DFT results

Within RS-DDH, HfBaS₃ [Cmmm, no. 65] is found to have a calculated largest gap near E_F of 1.657 eV and a calculated HOMO-LUMO energy gap ΔE_HL of 1.657 eV.
Pb₅InCu₄Ti₆ [Amm2, no. 38] was studied in HISS, where its density of states within about 0.4 eV of the Fermi energy equals 0.457 states/eV per atom.
Within PBEsol, the (110) surface plane of In₂SbSe [P4/mmm, no. 123] (8.9 Å film) (remark: doubtful) is found to have a density of states within about 0.2 eV of the Fermi energy of 0.255 states/eV per atom.
Within HSE06, V(Sc)⁰ in CuNi₄Sc [F4̄3m, no. 216] (24-atom cell) is found to have a density of states within about 0.4 eV of the Fermi energy of 0.635 states/eV per atom.
Within PBEsol, FePdNi2Pt [P1] is found to have a cell volume per atom of 13 Å³ per atom.
Within r2SCAN+rVV10+SOC, Cl(Te) in RuLa₃Te [C2/m, no. 12] (1 in 6) (remark: doubtful: the cells may differ in a second way, such as a distortion that only some of them made, so their differences needn't come from the stated change) is found to have a density of states within about 0.4 eV of the Fermi energy of 0.704 states/eV per atom.
Ni₃Fe₂Mn [P4/mmm, no. 123] was studied in HSE06, where its total magnetic moment per atom equals 1.9 μB/atom.
Within rVV10, Nb substituting for Ta in TaPtSe3Te [Cm] (16.7% Nb) is found to have a density of states within about 0.4 eV of the Fermi energy of 0.510 states/eV per atom.
The (100) surface of Sc4AsTe3 [I4/mmm] (8.5 Å film) was studied in r2SCAN+SOC (remark: doubtful: it includes the strain energy of another functional's geometry), where its surface energy γ equals 0.4 J/m².
Within PBEsol, V(O)⁰ in Sn₂Ti₆O [Fm3̄m, no. 225] (36-atom cell, from the pure elements) is found to have an energy of formation of 5.3 eV.
Within MACE-MPA-0 (machine-learned potential), Hf substituting for Zr in Zr4PtGa [I422] (1 in 16) is found to have a ΔE_sub of 0.0 eV.
A neutral Cd-on-Zn antisite (next to 4 S) in Cd2Zn2S3Se [P3m1] (32-atom cell, from the pure elements) was studied in PET-MAD-S 1.6 (machine-learned potential), where its energy of formation equals 0.2 eV.
Within r2SCAN, the (100) surface plane of CuSr₂ [I4/mmm, no. 139] (9.5 Å film) is found to have a work function Φ of 2.9 eV.
Within r2SCAN, a neutral H interstitial in AlB2-type NbB2 [P6/mmm] (24-atom cell) is found to have a density of states within about 0.4 eV of the Fermi energy of 0.313 states/eV per atom.
The (112̄0) surface plane of GaZnAg [P3m1, no. 156] (7.3 Å film) was studied in HSE06, where its work function Φ equals 3.9 eV.
Within HSE06, the (101̄0) surface plane of AlAuNiZr [P3̄m1, no. 164] (3.7 Å film) is found to have a density of states within about 0.2 eV of the Fermi energy of 0.448 states/eV per atom.
Cd₅S₂Se₂Te [Cm, no. 8] was studied in HISS, where its calculated band gap equals 1.6 eV.
The (100) surface plane of GaAu₂BaSi [P4/nmm, no. 129] (9.1 Å film) was studied in r2SCAN, where its work function Φ equals 3.6 eV.
Within PBEsol, Ni₂CoRu₃Fe [Amm2, no. 38] (remark: doubtful) is found to have a total magnetic moment per atom of 0.2 μB/atom.
V(As)⁰ (next to 2 Ga and 2 In) in Ga₃In₃P₄As₂ [Pmm2, no. 25] (24-atom cell) was studied in N12 (remark: doubtful), where its net spin magnetic moment per cell equals 0.468 μ_B and its largest atomic spin magnetic moment equals 0.047 μ_B.
Sc5Cu5O13 [P1] was studied in PBE0 (remark: doubtful), where its calculated largest gap near E_F equals 1.224 eV, its calculated HOMO-LUMO energy gap ΔE_HL equals 1.224 eV and its largest atomic spin magnetic moment equals 0.690 μ_B.
Within r2SCAN+rVV10, the (001) surface plane of CoTi [Cmcm, no. 63] (4.0 Å film) is found to have a density of states within about 0.2 eV of the Fermi energy of 0.905 states/eV per atom.
V(Cu)⁰ in CuAg₃ [P4/nmm, no. 129] (32-atom cell, Cu-rich) was studied in PBEsol, where its energy of formation equals 0.8 eV.
The (100) surface plane of Cu₄Au₃Rh [C2/m, no. 12] (10.0 Å film) was studied in HSE06, where its density of states within about 0.2 eV of the Fermi energy equals 0.212 states/eV per atom.
V(Sb)⁰ (site 5 of 6) in Al₅InSb₆ [Pm, no. 6] (24-atom cell, from the pure elements) was studied in HSE06 (remark: doubtful: it includes the strain energy of another functional's geometry), where its energy of formation equals 3.9 eV.
Within PBEsol, a neutral Ni vacancy in Na2NiVF7 [Imma] (44-atom cell, from the pure elements) (remark: not the ground state) is found to have an energy of formation of -0.6 eV.
The (110) surface plane of PtFeTi₂ [P4/mmm, no. 123] (6.0 Å film) was studied in HSE06, where its work function Φ equals 4.4 eV.
Within PBEsol, Pb substituting for P (site 1 of 4) in CrSi4P4 [P1] (1 in 16) is found to have a unit-cell parameter a of 4.992 Å, a lattice parameter b of 5.673 Å, a lattice parameter c of 6.216 Å, a mean dopant-site bond length (CN = 4) of 2.597 Å and an atomic volume change ΔΩ/Ω_0 of 2.774 %.
Within HSE06, In substituting for Mg (site 2 of 2) in Mg3ZnO4 [C2/c] (1 in 12) (remark: doubtful: it includes the strain energy of another functional's geometry) is found to have a ΔE_sub of 5.8 eV.
Ni₇Ca₃Ge₂ [R3̄m, no. 166] was studied in PBEsol, where its formation energy per atom equals -0.3 eV per atom.
Tl₂MgSiTe₄ [I4̄2m, no. 121] was studied in TM, where its average electron effective mass equals 0.40 m_e.
Within HSEsol, the (101̄0) surface plane of AlCu₂Ba [P6₃/mmc, no. 194] (11.1 Å film) is found to have a work function Φ of 2.7 eV.